compound; space group; theory; volume [A^3/atom]
Hg₂GeSiP₄; I4̄; r²SCAN+rVV10; 22